Calculations on V3C (space group Cmcm) with PET-OMat-S (machine-learned potential) yield a formation energy of -0.35 eV per atom.
With PET-OMat-S (machine-learned potential), we obtain for Ti₂CN (space group P3m1, No. 156) a formation energy of -1.16 eV per atom.
With rev-vdW-DF2, we obtain for RbCuInF₆ (space group P312, No. 149) (remark: doubtful: it includes the strain energy of another functional's geometry) a formation energy of -2.32 eV per atom.
Calculations on LaAlB2O6 (space group R-3) with DFT-PBEsol yield a formation energy of -3.00 eV per atom.
Calculations on NaYbF₃ (space group Pm3̄m, No. 221) with SevenNet-l3i5 (machine-learned potential) yield a formation energy of -3.49 eV per atom.
With WC, we obtain for LaCu₄In (space group Cmmm, No. 65) (remark: doubtful: it includes the strain energy of another functional's geometry) a formation energy of -0.16 eV per atom.
With vdW-DF2, we obtain for In₆GaP₂Sb₅ (space group R3m, No. 160) (remark: doubtful: it includes the strain energy of another functional's geometry) a formation energy of -0.04 eV per atom.
With DFT-HSE06, we obtain for HfTi2CrC4 (space group C2/m) a formation energy of -0.61 eV per atom.
Calculations on BaPbHgO₂Br₂ (space group Cm, No. 8) with DFT-r2SCAN yield a formation energy of -1.68 eV per atom.
With DFT-r2SCAN, we obtain for MgGeS₂ (space group P4/mmm, No. 123) a formation energy of -0.90 eV per atom.
With DFT-HSE06, we obtain for ordered Mg₀.₅Cd₀.₂₅Hg₀.₂₅Te (space group I4̄, No. 82) a formation energy of -0.73 eV per atom.
With vdW-DF2, we obtain for Hf₃Ir₄Si₄ (space group Immm, No. 71) a formation energy of -0.71 eV per atom.